Q: What does r²SCAN+U give for AgNiCoF6 in C2/c, no. 15 (remark: without LO-TO splitting)?
A: The highest Γ-point phonon frequency is 485 1/cm.

Task: estimate the r²SCAN result for Ba4Nb2TeO12 in R3m, no. 160.
Answer: maximum phonon wavenumber 863 1/cm, maximum longitudinal phonon frequency at the Gamma point 863 1/cm, average phonon wavenumber 316 1/cm, Debye temperature θD from the average phonon frequency 605 K, largest phonon band gap 53 1/cm and ZPE 58.7 meV/atom

Task: estimate the HSE result for AgCd2AlSe4 in I-42m, no. 121.
Answer: ion-clamped dielectric constant 5.94, n 2.44, linear birefringence 0.031, reflectivity below the band gap 0.175 and high-frequency polarizability α∞ 31.2 Å³ per formula unit

Task: estimate the r²SCAN+U result for AlVMoO6 in P42nm, no. 102 (T/K = 600).
Answer: upper cut-off frequency enclosing 50% of the integrated spectral thermal conductivity κ(ω) 96 1/cm and upper cut-off frequency enclosing 90% of the integrated spectral thermal conductivity κ(ω) 300 1/cm